Simulation summary

Task: estimate the optB88-vdW//rev-vdW-DF2 result for the reaction Ru(CH2CHCH2)2(cod)(g) + 5/3 chd(g) → Ru(s) + 5/3 cyclo[CH2CH2CH2CH2CHCH](g) + 14/3 CH2CCH2(g) (chd: 1,3-cyclohexadiene, cod: 1,5-cyclooctadiene) (remark: this method missed its lab check, putting depositions too far uphill).
Answer: ΔE$_{rxn}$ (electronic) 5.03 eV, ΔG at 200 °C with each gas at 1 bar 1.09 eV, ΔG at 300 °C with each gas at 1 bar 0.36 eV and ΔG at 400 °C with each gas at 1 bar -0.36 eV

Q: What does r2SCAN+rVV10//rev-vdW-DF2 give for the reaction Mo(CH2CHCH2)Cp(CO)2(g) + 3 CH3OH(g) → Mo(s) + 8/3 CH3CHCH2(g) + 3 HCHO(g) + 2 CO(g) (remark: this method missed its lab check, putting depositions too far uphill)?
A: The ΔE$_{rxn}$ (electronic) is 4.48 eV, the ΔG at 200 °C with each gas at 1 bar is 1.13 eV, the ΔG at 300 °C with each gas at 1 bar is 0.52 eV and the ΔG at 400 °C with each gas at 1 bar is -0.07 eV.

Task: estimate the RPBE//rev-vdW-DF2 result for the reaction Ir(EtCp)(CO)2(g) + 1/2 H2O2(g) → Ir(s) + cyclo[C(CHCH3)CHCHCHCH](g) + 2 CO(g) + H2O(g) (remark: this method missed its lab check, putting depositions too far uphill).
Answer: ΔE$_{rxn}$ (electronic) 0.55 eV, ΔG at 200 °C with each gas at 1 bar -1.45 eV, ΔG at 300 °C with each gas at 1 bar -1.82 eV and ΔG at 400 °C with each gas at 1 bar -2.20 eV

Q: What does r2SCAN+rVV10//rev-vdW-DF2 give for the reaction Rh(EtCp)(cod)(g) + 9/4 CH3OH(g) → Rh(s) + 15/2 C2H4(g) + 9/4 CO(g) (cod: 1,5-cyclooctadiene) (remark: this method missed its lab check, putting depositions too far uphill)?
A: The ΔE$_{rxn}$ (electronic) is 6.80 eV, the ΔG at 200 °C with each gas at 1 bar is 0.81 eV, the ΔG at 300 °C with each gas at 1 bar is -0.29 eV and the ΔG at 400 °C with each gas at 1 bar is -1.39 eV.